HgCd₄S₅ (space group Cmc2₁) was studied in r2SCAN, where its calculated band gap equals 1.22 eV. AgSn₄Se₈(0001) (space group R3̄m) was studied in RPBE, where its surface formation energy equals 0.07 J m-2. Within r2SCAN, BaSrCuSi (space group R3m) is found to have a volume per atom of 34.1 Å^3/atom. Within r2SCAN, the (210) surface of RuO2 (space group P42/mnm) is found to have a surface formation energy of 1.60 J m-2. Cu₂MgSiSe₄ (space group Pmn2₁) was studied in HSE06, where its calculated min. direct gap equals 2.11 eV, its volumetric mass density equals 4.61 g/cm3 and its ΔE vs. competing phases equals -16 meV/atom. Experimentally, Cu2MgSiSe4 (Pmn21) has a density of 4.676 g/cm³ (orthorhombic, single crystal, calculated from X-ray cell). La9Al5S21 (space group R3) was studied in HSE06, where its net spin moment equals 0.00 μB per atom. Within r2SCAN+rVV10, MgO (space group Fm3̄m) is found to have a self-trapping energy of the hole polaron of 0.31 eV and a self-trapped hole level depth of 1.06 eV. Zr₄InC₂ (space group Cmcm) was studied in r2SCAN, with faces that a learned potential relaxed and DFT didn't, where its nanoparticle formation energy ΔEf at a size of 5 nm, using slab models relaxed only with a machine-learned interatomic potential equals -0.417 eV per atom. Within an optimally tuned hybrid with spin-orbit coupling, CsCd₄As₃ (space group P4/mmm) is found to have a calculated band gap of 0.74 eV. Within r2SCAN, AgGa₂₄B₇N₃₂ (space group P1) (remark: the magnetic order is undecided) is found to have a net spin moment of 0.03 μB per atom. Within r2SCAN, TiNb₂Mo (space group Immm) is found to have an elongation of the equilibrium crystal shape of 1.01, a flatness of the equilibrium crystal shape of 1.04, a dominant facet family's share of the equilibrium crystal shape (ECS) area of 36 %, an average surface energy of the equilibrium crystal shape of 2.39 J m-2, a formation energy of a 5 nm nanoparticle of 0.257 eV per atom and an ECS sphericity of 0.97. Nd₂Ni₅Rh₅ (space group Pmmm) was studied in r2SCAN, where its B0 equals 175 GPa. stannite Cu₂BeSnS₄ was studied in HSE06, where its calculated band gap equals 1.16 eV. Within r2SCAN, SrLaMgRuO₆(001) (space group Pc) (remark: may be polar) is found to have a surface formation energy of 1.45 J m-2. Al₄SnC₄ (space group P6₃mc) was studied in r2SCAN, where its volumetric mass density equals 4.06 g/cm3, its ΔE vs. competing phases equals 215 meV/atom and its atomization energy per atom equals 5.30 eV per atom. Within HSE06, a neutral missing O atom (V_O) in Na₂TiTeO₆ (space group R3) (O-rich) is found to have an E_form of 2.61 eV.